## SiO₂-on-silicon system with (110) substrate orientation, Si atom (bonded to 1 H at 1.70 Å and 4 Si at 2.34 to 2.52 Å; bonded to the added H; 7.0 Å into the Si from the interface) at interstitial H (charge -1; 8.4 Å into the Si from the interface) in a stack
PBEsol ΔSCF on HSE06 geometries results
remark: atoms' shifts narrowly missed their lab check; one small model of the interface; the frozen core made Si's shifts 12% too large in test molecules
core-level Si 2p binding-energy shift (relative to the same atom without the defect): -0.43 eV
initial-state part of the Si 2p shift (relative to the same atom without the defect): -0.45 eV
final-state (screening) part of the Si 2p shift (relative to the same atom without the defect): 0.02 eV

## SiO₂ on (112̄0)-oriented SiC (4H polytype), Si atom (bonded to 2 O at 1.64 Å, 1 C at 2.01 Å and 1 Si at 2.48 Å; 1.6 Å from the defect's centre; 1.3 Å into the amorphous SiO2 from the interface) at an O vacancy (charge 0; 1.7 Å into the amorphous SiO2 from the interface) in a stack
r2SCAN ΔSCF on HSE06 geometries results
remark: atoms' shifts narrowly missed their lab check; one small model of the interface; the frozen core made Si's shifts 12% too large in test molecules; includes this model's interface dipole
core-level Si 2p binding-energy shift (relative to the mean line inside the 4H-SiC without the defect): 1.16 eV